First-principles data

Formula, System, Theory, Remark, Thermochemical threshold energy at 0 K [eV]
the gas-phase dissociative ionization e⁻ + MoBr2(CO)2 → MoBr(CO)2⁺ + Br + 2 e⁻, -, CCSD(T)//ωB97X-D3(BJ), not checked against measurements; a ground state's spin is unsure, 11.26
gas-phase dissociative ionization e⁻ + CH2=C=CH2 → CH2C≡CH⁺ + H + 2 e⁻, parent molecule: allene, B2GP-PLYP-D3(BJ)//ωB97X-D3(BJ), this method's mean absolute error is over its lab check's limit, 12.35
gas-phase dissociative electron attachment e⁻ + Hf(SiMe3)(OMe)3 → Hf(SiMe3)(OMe)2 + OCH3⁻, -, PBE0-D3(BJ)//ωB97X-D3(BJ), not checked against measurements, 3.93
dissociative electron capture by gaseous GaF₂(OH) to form the GaF₂⁻ anion and neutral OH, -, B2GP-PLYP-D3(BJ)//ωB97X-D3(BJ), not checked against measurements, 1.41